Computed values

When a neutral Sr monovacancy (V_Sr) in Ir2CaSrSi2 in P4mm (24-atom cell) is calculated with PBEsol, the density of electronic states g(E) within roughly 0.4 eV on either side of the Fermi level is 0.484 states/eV per atom.
When Pt replacing Ir (Pt_Ir) in Ir4YMg in F-43m (6.25% Pt) is calculated with PBEsol (remark: doubtful: the k-mesh, or the interpolation on it, may be too coarse), the density of electronic states g(E) within roughly 0.4 eV on either side of the Fermi level is 0.777 states/eV per atom.